Computed values

formula	symmetry	functional	remark	result
Ba2BN2I	R-3m	GGA-PBEsol	doubtful	hole conductivity effective mass (directional harmonic mean) 1.877 m_0
K2Cd2STe2	C2/m	r²SCAN+D4	-	hole conductivity effective mass (directional harmonic mean) 0.539 m_0
CaTlSeI	R3m, No. 160	r²SCAN+rVV10	-	hole conductivity effective mass (directional harmonic mean) 0.464 m_0
Li<sub>2</sub>Mg<sub>2</sub>AlGaO<sub>6</sub>	C2, No. 5	r²SCAN	doubtful	hole conductivity effective mass (directional harmonic mean) 1.261 m_0
potassium rubidium indium fluoride (KRb2InF4)	Pm	LDA	-	hole conductivity effective mass (directional harmonic mean) 1.040 m_0
beryllium mercury telluride BeHg<sub>2</sub>Te<sub>3</sub>	Cmc2<sub>1</sub>, No. 36	GGA-PBEsol	-	hole conductivity effective mass (directional harmonic mean) 0.119 m_0
KLu2NbO6	C2/m	GGA-PBEsol	doubtful	hole conductivity effective mass (directional harmonic mean) 1.894 m_0
CdGa<sub>2</sub>SiAs<sub>4</sub>	I-42m, No. 121	LAK	-	hole conductivity effective mass (directional harmonic mean) 0.177 m_0
MgCd2WN4	I-42m	r²SCAN	-	hole conductivity effective mass (directional harmonic mean) 2.409 m_0
magnesium indium tin nitride MgIn<sub>2</sub>SnN<sub>4</sub>	I-42m, No. 121	GGA-PBEsol	-	hole conductivity effective mass (directional harmonic mean) 0.128 m_0; isotropic shear modulus μ (Hill approximation) 55.64 GPa; Young's modulus E in the Hill approximation 146.3 GPa; elastic modulus C<sub>11</sub> 170.5 GPa; elastic modulus C<sub>12</sub> 109.7 GPa
Mg<sub>4</sub>SSe<sub>2</sub>Te	C2/m, No. 12	LDA	-	hole conductivity effective mass (directional harmonic mean) 0.486 m_0
Al<sub>2</sub>B<sub>3</sub>P<sub>4</sub>As	R3m, No. 160	LDA	-	hole conductivity effective mass (directional harmonic mean) 0.390 m_0
ordered ZnTe<sub>0.25</sub>S<sub>0.75</sub>	Pm, No. 6	OFR2	-	hole conductivity effective mass (directional harmonic mean) 0.350 m_0
HfSnS2Se2	Imm2	MS0	-	hole conductivity effective mass (directional harmonic mean) 0.320 m_0
AlGa<sub>3</sub>O<sub>4</sub>F<sub>4</sub>	P3m1, No. 156	PBEsol+D3	-	hole conductivity effective mass (directional harmonic mean) 2.250 m_0
sodium aluminum selenide NaAlSe<sub>2</sub>	C2, No. 5	r²SCAN	-	hole conductivity effective mass (directional harmonic mean) 1.590 m_0